At the r2SCAN level, sodium triborate (NaB3O5) (space group Pna21) shows an effective electron mass in the c direction of 0.56 m_e, a conduction-band effective mass along b of 0.59 m_e and an effective electron mass in the a direction of 0.60 m_e.
According to r2SCAN+rVV10, Pd(AsF6)2 (space group P-1) has an effective electron mass in the a direction of 9.3 m_e.
According to r2SCAN+rVV10, RbLi2YBr6 (space group R3) has a conduction-band effective mass parallel to the ab plane of 12 m_e and an effective electron mass in the c direction of 6.0 m_e.
According to r2SCAN+rVV10, KHfH2Cl8 (space group P-1) has a conduction-band effective mass at 3° from the a axis of 6.2 m_e.
At the r2SCAN level, KBPO4F (space group Cc) shows an electron effective mass at 3° from c* of 0.54 m_e, a conduction-band effective mass at 3° from the a axis of 0.58 m_e and a conduction-band effective mass along b of 0.59 m_e.
At the r2SCAN+rVV10 level, USb2S6 (space group C2/m) shows a conduction-band effective mass along b of 1.2 m_e and a me* at 3° from c of 9.7 m_e.
At the r2SCAN level, K3Na2ReO6 (space group C2/m) shows an effective mass of electrons at an angle of 8° to the normal of the (100) plane of 1.4 m_e, a conduction-band effective mass along b of 1.6 m_e and a me* at 8° from c of 2.3 m_e.
At the r2SCAN level, AgHg2GaS4 (space group I-42m) shows a conduction-band effective mass parallel to the ab plane of 0.10 m_e and an effective electron mass in the c direction of 0.096 m_e.
At the r2SCAN level, Rb3RuH7 (space group Fmm2) shows a conduction-band effective mass along b of 0.44 m_e, an effective electron mass in the c direction of 1.5 m_e and an effective electron mass in the a direction of 2.0 m_e.
According to r2SCAN+rVV10, Sr2HfS4 (space group Pbam) has an effective electron mass in the c direction of 0.27 m_e, an effective electron mass in the a direction of 1.5 m_e and a conduction-band effective mass along b of 2.5 m_e.
According to r2SCAN+U, Li3Mn2CrO6 (space group C2/m) has a conduction-band effective mass along b of 2.0 m_e, a conduction-band effective mass at 3° from the a axis of 3.5 m_e and an electron effective mass at 3° from c* of 27 m_e.
At the r2SCAN level, TlCaF5 (space group C2/c) shows an effective mass of electrons at an angle of 10° to the normal of the (100) plane of 0.72 m_e, a me* at 10° from c of 0.73 m_e and a conduction-band effective mass along b of 0.99 m_e.
According to r2SCAN+rVV10, C8H7BrO4 (space group P21/c) has an effective electron mass in the a direction of 1.7 m_e, a conduction-band effective mass along b of 3.0 m_e and an electron effective mass perpendicular to the ab plane of 8.0 m_e.
At the r2SCAN+rVV10 level, C6H15BrN3NaO3 (space group P31c) shows a conduction-band effective mass parallel to the ab plane of 0.53 m_e and an effective electron mass in the c direction of 0.73 m_e.
At the r2SCAN+rVV10 level, P2H (space group C2/m) shows a conduction-band effective mass along b of 0.26 m_e, an electron effective mass me* at 18° to [101] of 0.53 m_e and a me* at 24° from c of 0.99 m_e.
At the r2SCAN+U level, YUO4 (space group R-3m) shows a conduction-band effective mass parallel to the ab plane of 8.5 m_e.
According to r2SCAN+rVV10, C15H18O3S (space group P21) has a conduction-band effective mass along b of 3.5 m_e, an effective mass of electrons at an angle of 5° to the normal of the (100) plane of 11 m_e and a me* at 5° from c of 31 m_e.
At the r2SCAN+rVV10 level, C5H2S4 (space group P212121) shows a conduction-band effective mass along b of 0.61 m_e, an effective electron mass in the a direction of 2.9 m_e and an effective electron mass in the c direction of 9.7 m_e.
According to r2SCAN+rVV10, CsCa2Br5 (space group Immm) has an effective electron mass in the a direction of 0.49 m_e, an effective electron mass in the c direction of 0.91 m_e and a conduction-band effective mass along b of 1.0 m_e.
According to r2SCAN, SrTeO4 (space group Pbcn) has an effective electron mass in the c direction of 0.50 m_e, a conduction-band effective mass along b of 0.54 m_e and an effective electron mass in the a direction of 0.72 m_e.
According to r2SCAN, Ca3C3Br2 (space group Cmcm) has an effective electron mass in the c direction of 0.40 m_e, a conduction-band effective mass along b of 0.69 m_e and an effective electron mass in the a direction of 1.3 m_e.
At the r2SCAN+rVV10 level, Cs4Sb2S5 (space group Cm) shows a conduction-band effective mass along b of 1.6 m_e, an electron effective mass me* at 3° to [101] of 1.6 m_e and an electron effective mass me* at 12° to [10−1] of 2.8 m_e.
At the r2SCAN level, ZnAs2 (space group P21/c) shows a me* at 8° from c of 0.10 m_e, an effective mass of electrons at an angle of 8° to the normal of the (100) plane of 0.23 m_e and a conduction-band effective mass along b of 0.29 m_e. When ZnAs2 (P21/c) is measured, the electron mass is 0.35 m_e (monoclinic).
At the r2SCAN+U level, LaTi11O20 (space group P-1) shows an electron effective mass me* at 2° to [110] of 11 m_e and an electron effective mass me* at 7° to [1−10] of 40 m_e.
According to r2SCAN, CaLaGaO4 (space group Pnma) has an effective electron mass in the a direction of 0.48 m_e, an effective electron mass in the c direction of 0.49 m_e and a conduction-band effective mass along b of 0.52 m_e.
According to r2SCAN+rVV10, La2ZrTe5 (space group Pnma) has a conduction-band effective mass along b of 0.58 m_e, an effective electron mass in the c direction of 0.99 m_e and an effective electron mass in the a direction of 1.4 m_e.
At the r2SCAN level, CuMg2AlSe4 (space group I-42m) shows a conduction-band effective mass parallel to the ab plane of 0.19 m_e and an effective electron mass in the c direction of 0.20 m_e.
At the r2SCAN+rVV10 level, Tl3La2ScS6 (space group C2/m) shows a conduction-band effective mass at 5° from the a axis of 0.68 m_e, a conduction-band effective mass along b of 0.91 m_e and an electron effective mass at 5° from c* of 1.8 m_e.
According to r2SCAN+U, nickel(II) tellurite (NiTeO3) (space group Pnma) has a conduction-band effective mass along b of 2.1 m_e, an effective electron mass in the a direction of 2.9 m_e and an effective electron mass in the c direction of 3.1 m_e.
According to r2SCAN+rVV10, Al7Te10 (space group R32) has a conduction-band effective mass parallel to the ab plane of 2.3 m_e and an effective electron mass in the c direction of 0.44 m_e.
According to r2SCAN, Rb2GeF4 (space group Cmcm) has an effective electron mass in the c direction of 0.44 m_e, a conduction-band effective mass along b of 5.0 m_e and an effective electron mass in the a direction of 7.0 m_e.
According to r2SCAN, RbReF6 (space group R-3m) has a conduction-band effective mass parallel to the ab plane of 8.6 m_e and an effective electron mass in the c direction of 10 m_e.